First-principles data

| Crystal | Space group | Case | Functional | Lowest optical phonon at the zone centre (negative if imaginary) [cm⁻¹] |
|---|---|---|---|---|
| CdTlSbTe | R3m | - | DFT (PBEsol) | 24.74 |
| Y₂Co₂In | Immm | on the lattice of Y2Ir2In | DFT (PBEsol) | 102.6 |